First-principles data

We ran PBEsol ΔSCF on r²SCAN+rVV10 geometries on a surface Al atom (bonded to 3 O, and to Cl of the adsorbate; 0.5 Å above the adsorbate-free surface's top heavy atom) beside reacted SiMe2Cl2 (split into C2H6ClSi (on O) and Cl (on Al)) on clean α-Al2O3(0001) surface (adsorbed at a surface density of 0.73 × 10¹⁴ per cm²) (remark: its lab check passed, but had no case like this; its calibration, in a metal, may not carry over; other products may be lower) and found that its E_B(Al 2p3/2) (adsorbate-free surface E_vac = 0, calibrated to one experimental line) is 77.82 eV.
When an O vacancy (charge +2) in amorphous InGaZnO_x (In/Ga/Zn molar ratio 5/1/6) is calculated with r²SCAN (remark: not checked against measurements; a learned potential made the glass; with the core hole its sign may differ; some sites aren't minima in HSE06; some sites include a lasting rearrangement of the glass), the scatter (1σ) of the initial-state O 1s binding-energy shift among 28 sites, each averaged over the O within 4 Å of the defect, relative to the same atoms without it is 0.15 eV.
We ran r²SCAN on HSE06 geometries on a Fe_Ga-N_i pair in alpha-GaN (charge 0, spin 2, about Cs symmetry, nucleus: Ga with 4 N at 1.93 to 1.96 Å, 3.18 Å from the atom with the most spin, mean of 2 alike) and found that its ⁶⁹Ga quadrupole coupling constant is -4.46 MHz and its ∫(ρ↑ − ρ↓) dV over the atom's Voronoi cell is 0.007 electrons.
When a Ga atom (bonded to 4 O; 3.59 Å from the defect) at an O vacancy holding one H (charge +1; as H on metal; the missing O was bonded to 3 Ga; nearest metals Ga at 1.8 Å, Ga at 2.2 Å, Ga at 2.3 Å, Ga at 3.1 Å and Ga at 3.6 Å) in amorphous form of Ga2O3 is calculated with r²SCAN (remark: not checked against measurements; a learned potential made the glass; without the cell's charged background, about 0.2 eV higher per unit of positive charge; with the core hole its sign may differ), the initial-state chemical shift of the Ga 1s binding energy from its mean in the defect-free film is 0.18 eV and the Ga 1s BE shift (initial state only, same atom, defective minus pristine) is 0.02 eV.
When the reaction Ti(OiPr)4 → Ti(OiPr)3* + OiPr* (dissociative adsorption) on bare monoclinic HfO2(-111) (1.31 nm² cell) is calculated with r²SCAN+rVV10, the Ti-O bond length of the newly formed bond in the product is 2.13 angstrom and the O-Hf bond length of the newly formed bond in the product is 2.00 angstrom.
When the F_O defect in a-Ga-Zn-O (Ga/Zn = 2/1) (at the oxygen site bound to gallium at 1.83 and 1.84 Å and to zinc at 2.02 Å before defect formation) is calculated with HSE06 (remark: a learned potential made the glass; not checked against measurements; one site in one model), the reaction energy for filling the oxygen vacancy with ½F2 (charge state 0 → +1, Fermi level at the CBM, negative if favorable) is -3.89 eV and the reaction energy for filling the oxygen vacancy with ½F2 (charge state +2 → +1, Fermi level at the CBM, negative if favorable) is -5.35 eV.
We ran rev-vdW-DF2 on interstitial nitrogen under the surface of ferromagnetic nickel(111) (2.1 N/nm², most stable site at depth ≤ 2.15 Å) and found that its lowest of the three vibrational frequencies of N (host atoms fixed) is 541 cm^-1, its N local vibrational mode (LVM) frequency, middle of three, host frozen is 550 cm^-1 and its highest of the three N normal-mode frequencies in a rigid host is 553 cm^-1.
When a Zn atom (bonded to 4 O; to 5 O without the defect; 2.65 Å from the defect) at interstitial H (charge -1; as a hydroxyl; nearest metals Zn at 2.3 Å, In at 2.5 Å, Zn at 2.6 Å, In at 2.8 Å and In at 2.8 Å) in amorphous In-Ga-Zn oxide (In:Ga:Zn = 2:1:3) is calculated with LAK on r²SCAN geometries (remark: such values missed their lab check; a learned potential made the glass; it may ionize in a larger cell; metals trap two of the electrons, and in HSE06 such forms are almost never as stable as charge +1), the electric quadrupole interaction constant C_Q(⁶⁷Zn) is 35.3 MHz.
We ran HSE06-D3(BJ)//r²SCAN+rVV10 on the reaction SiH2Cl* → SiHCl* + H* (decomposition of an adsorbed fragment; the group's H moves to a surface Si atom that is three or more bonds from its site, and its Si atom bonds to a surface Si atom that is two bonds from its site) at the two atoms of one dimer (Si-SiH2Cl and Si-Cl) on otherwise clean Si(001)-2×1 at ε∥ = −1.5% (surface supercell of 2.29 nm²) (remark: r2SCAN+rVV10 missed its lab check on barriers; a bare dimer is flat rather than buckled in some state; a spin crossing wasn't calculated; the reference surface relaxed to a lower form) and found that its activation barrier is 1.08 eV and its barrier for the reverse reaction is 1.49 eV.
When an ordered monolayer of the alkene C10H20 (C-H* + R-CH=CH2 → C-CH2CH2R*, R = octyl) on diamond(111) fully terminated by H, one H per top-layer C atom (packing density 4.56 molecules/nm², 1 per supercell) is calculated with rev-vdW-DF2 (remark: this kind of calculation missed its lab check; such changes were mostly too negative), the coating-induced vacuum level shift without band bending is -0.44 eV.
We ran GGA-PBEsol on GaN with dual cation substitution by Zn (8.33%) and Ti (8.33%) in the layered-hexagonal (h-BN-type) phase, layers held planar (epitaxially strained to the (0001) plane of the wurtzite phase at +2% biaxial strain, single Ga40Zn4Ti4N48 SQS) (remark: not checked against measurements) and found that its total energy difference with respect to the wurtzite-phase film is 350.3 meV per formula unit.
When the reaction Si3H8* → SiH3SiH2* + SiH3* on Si-terminated IrSi(011) (axes b < a < c) precovered with 2.5 CH2CHCH2 per nm² (1.57 nm² cell) is calculated with harmonic transition-state theory on optB88-vdW//rev-vdW-DF2 (remark: the same calculation in rev-vdW-DF2 missed its lab check on clean surfaces' barriers; the layer rearranges into a higher form than its reference, and a lower one may exist; the path may rise further; only an estimate, as no saddle converged; further bonds break past the saddle), the log10 of the reverse rate constant in s⁻¹ at 300 °C, per site at unit coverages is -18.1 and the log10 of the reactive sticking coefficient at 300 °C, neglecting site blocking by the layer is -9.4.
When Co on Hf's site in HfSiO4 [I41/amd] (charge 0, spin 5/2, about Cs symmetry, nucleus: Hf with 8 O at 2.08 to 2.28 Å, 3.84 Å from the atom with the most spin) is calculated with PBEsol on HSE06 geometries, the ∫(ρ↑ − ρ↓) dV over the atom's Voronoi cell is -0.004 electrons.
When F diffusion along the coincidence interface of Cu(111) with Ru(0001) (matched at 13:12 surface cells, rotated by 16.1°, Ru strained by -2.7% and -2.7%) is calculated with GGA-PBEsol (remark: the same calculation in r2SCAN missed its lab check; an idealized interface), the substitutional F energy relative to the most stable F site there is 0.00 eV, the substitutional fluorine–copper vacancy pair energy relative to the most stable fluorine state there is 0.60 eV and the excess energy of F on an interstitial site over the most favorable F configuration there is 0.87 eV.
We ran LAK on r²SCAN geometries on Ge-substituted AlAs (F-43m, 3.12% Ge occupancy on the As site, 6.8×10²⁰ cm⁻³) (periodic charge-neutral doping, pristine r2SCAN lattice constants, SOC not included) (remark: not checked against measurements) and found that its E_V(doped) − E_V(undoped) with the host cores aligned is 0.199 eV, its valence-band-edge spectral weight after doping is 79 %, its Ge character of the VBM is 16 %, its minority-spin VBM minus majority-spin VBM is 0.014 eV, its energy shift of the bottom of the conduction band on doping, with the cores of the host atoms lined up is 0.042 eV and its spectral weight retained by the conduction band edge is 99 %.
We ran harmonic transition-state theory on rev-vdW-DF2 on the reaction ZrCp2Cl2* + H* → ZrCp2Cl* + HCl* on Al-terminated D023-ZrAl3(110) (remark: this method missed its lab check on barriers; the path's real top is probably higher; only an estimate, as no saddle converged) and found that its log10(k_f/s⁻¹) at 200 °C, per site at unit coverages is -3.8, its log10(k_f/s⁻¹) at 300 °C, per site at unit coverages is -0.8, its log10(k_f/s⁻¹) at 400 °C, per site at unit coverages is 1.3 and its log10 of the reverse rate constant in s⁻¹ at 300 °C, per site at unit coverages is 9.2.
We ran RPBE//rev-vdW-DF2 on Rh(hfac)(CO)2* → Rh(CF3C(O)CC(CF3)O)(CO)2* + H* on Rh(111) + 5.7 CO/nm² (1.57 nm² cell, hfac: hexafluoroacetylacetonate) (remark: the barrier may be too high, as the path starts above the reactants' lowest state) and found that its E_a,app (from the gas-phase reactant) is 2.60 eV and its transition-state destabilization relative to the clean surface, both energies referenced to the gas (positive = less stable) is 1.72 eV.
When an ordered monolayer of the phosphonic acid C11H25O4P (R-PO(OH)2 → RPO3H* + H*, R = 11-hydroxyundecyl, H* on a surface anion) on bare rutile SnO2(110) (2.33 molecules per nm², 1 per cell) is calculated with rev-vdW-DF2 (remark: this kind of calculation missed its lab check; sensitive to the slab's thickness; protons moved, so the layer isn't quite the equation's product), the z_max(molecules) − z_max(uncoated surface), excluding H atoms is 8.0 angstrom.
We ran LAK on r²SCAN geometries on iodine-doped SnO2 (space group P42/mnm) with 3.12% of the oxygen substituted (1.7×10²¹ dopant atoms/cm³) (neutral dopant superlattice, lattice fixed at the undoped r2SCAN value, C_s site, without SOC) (remark: not checked against measurements; the host is distorted throughout the cell; another form is close in energy, and other methods may prefer it) and found that its E_V(doped) − E_V(undoped) with the host cores aligned is -0.224 eV, its valence-band-edge spectral weight after doping is 65 %, its I character of the VBM is 4.7 %, its energy shift of the bottom of the conduction band on doping, with the cores of the host atoms lined up is 0.038 eV, its spectral weight retained by the conduction band edge is 93 % and its iodine character of the conduction band edge is 2.9 %.
When acac adsorbed on Al/Cu-terminated η2-CuAl(001) (axes b < c < a) (acac: acetylacetonate) is calculated with r²SCAN+rVV10//rev-vdW-DF2 (remark: the same calculation in rev-vdW-DF2 missed its lab check), the formation energy E_f with respect to gaseous CH4, H2O and H2 is 3.45 eV.
When the reaction Ti(N(CH3)2)2Cl2* → Ti(N(CH3)2)2Cl* + Cl* on Si-terminated C54-TiSi2(111) precovered with 5.1 I per nm² (1.36 nm² cell) is calculated with harmonic transition-state theory on r²SCAN+rVV10//rev-vdW-DF2 (remark: the same calculation in rev-vdW-DF2 missed its lab check on clean surfaces' barriers; the barrier may be too high, as the path starts above the reactants' lowest state; the layer rearranges into a higher form than its reference, and a lower one may exist; may be too fast, as any rise to the separated fragments isn't counted), the log10(k_1/s⁻¹), forward step, T = 200 °C is 7.8, the log10(k_1/s⁻¹), forward step, T = 300 °C is 8.5 and the log10(k_1/s⁻¹), forward step, T = 400 °C is 9.0.
We ran HISS on an N vacancy in the near-interface region of SiO2 on polar-face Al0.25Ga0.75N (0.7 Å into the Al0.25Ga0.75N from interface 2, the N face, (000-1), of Al0.25Ga0.75N against SiO2, total charge +1, reaction: among the atoms of the N vacancy + H2, a step that breaks Al-H, Ga-H, Ga-H and Si-H and forms Al-H, Ga-H, Ga-H and Si-H) (remark: one path at one site in one model; not checked against measurements) and found that its reaction energy, ΔE is 0.00 eV.
When a Ga atom (with a share of the trapped electrons; neighbours O at 1.90, 1.91 and 1.97 Å; nearest metal In at 2.93 Å; 3.04 Å from the defect) at interstitial H (charge -1; as a hydroxyl; nearest metals Ga at 2.4 Å, In at 2.7 Å, Ga at 3.0 Å, Ga at 3.3 Å and Ga at 3.4 Å) in amorphous InGaZnO_x (In/Ga/Zn molar ratio 1/4/1) is calculated with HSE06 on r²SCAN geometries (remark: such values missed their lab check; a learned potential made the glass; metals trap two of the electrons, and in HSE06 such forms are almost never as stable as charge +1; includes a lasting rearrangement of the glass), the C_Q(⁷¹Ga) is 15.8 MHz and the η_Q is 0.54.
We ran r²SCAN on interstitial O near the interface of SiO2 on Si0.75Ge0.25(001) strained to Si (1.8 Å into the Si0.75Ge0.25 from interface 1, bonded to 2 Si at charge 0, bonded to 2 Si at charge -2) (remark: one site in one model; one charge is only metastable; its rebonding leaves an atom further out short of a bond; its depth differs with its charge; the same calculation in HSE06 missed its lab check) and found that its -1/-2 CTL relative to the Si0.75Ge0.25 VBM is 0.80 eV.
When the gas-phase ligand-exchange reaction MoBr4 + SiH(CH3)3 → MoHBr3 + SiBr(CH3)3 is calculated with CCSD(T)//ωB97X-D3(BJ) (remark: not checked against measurements), the enthalpy change of the reaction at 298 K is 7.0 kJ/mol.
When the point defect B_i in MoN [Pnma] (competing low-energy geometry, B–N coordination number 3, d(B–nearest ideal N site) = 1.65 Å) is calculated with r²SCAN, the smallest ħω of the three localized B modes in a rigid host lattice is 71 meV, the second-lowest of the three local vibrational mode energies of B (host atoms fixed) is 81 meV and the highest B vibrational frequency ħω in the rigid-lattice approximation is 87 meV.
We ran r²SCAN-D4/SMD//B3LYP-D4 on the aqueous cleavage of the Si-C bond of SiF3-CH2Si(OH)3 (a cluster model of SiC or SiCO) by OH⁻ (3 further explicit waters, etchant at 1 mol/L, associative path) (remark: this method missed its lab check) and found that its activation free energy at 25 °C (largest rise from the reactants or any earlier minimum, on or off the pathway) is 127.4 kJ/mol and its common logarithm of the transition-state theory (TST) rate per bond per second in 1 molar etchant at 25 °C is -9.5.
We ran r²SCAN on chlorine substituting for oxygen in amorphous In2O3 (charge +1, as a chloride ion, with Cl bonded to In at 2.49 Å, In at 2.57 Å, In at 2.64 Å) (remark: a learned potential made the glass; a lower form of another sort isn't counted) and found that its highest harmonic vibrational frequency of the defect atoms (host fixed) is 300 cm^-1 and its AIM charge q(Cl) of that atom is -0.66 e.
When a Cl_Se-H_i pair in 2H-WSe2 (2H polytype, at the measured lattice, charge -1, Cs symmetry, local vibrational mode: the 3rd highest of 3) is calculated with GGA-PBEsol, the harmonic vibrational frequency is 766 cm^-1.
When P21/c-phase ZrO2 with 3.12% of the cation sites taken by Y and 1.56% of the anion sites taken by H (0 GPa, Zr31YO63H quasirandom supercell, single configuration) is calculated with r²SCAN+rVV10, the H effective coordination number is 2.9 and the mean bond length of hydrogen atoms is 2.139 angstrom.
When the recoil ejection of H from the surface of HCl-modified H:Si0.5Ge0.5(100)-(2×1) (1.6 added HCl/nm², originally one H per dimer atom) (H bonded to 1 surface Ge atom and 0.49 Å lower than the highest atom, initial velocity along the outward normal, 1.22 nm² supercell, T = 0 K) is calculated with r²SCAN molecular dynamics (remark: not checked against measurements), the estimated asymptotic outward kinetic energy of H for an initial recoil energy of 3.315 eV is 0.09 eV and the estimated asymptotic outward kinetic energy of H for an initial recoil energy of 4.739 eV is 1.54 eV.
When the etch reaction SrF2(s) + HI(g) → SrFI(g) + HF(g) of SrF2 bulk phase [Fm-3m] is calculated with RPBE//r²SCAN+rVV10 (remark: only r2SCAN+rVV10 has a lab check's verdict), the overall reaction energy, normalised to the number of atoms removed is 2.91 eV.